Simulation summary

orthorhombic Al5PAs3Sb (C222, no. 21), C2 order with 40% unlike pairs
functional: r²SCAN
remark: doubtful: a label or description may not fit the structure that was computed
energy relative to the Imm2 order with 20% unlike pairs: 2.066 meV/atom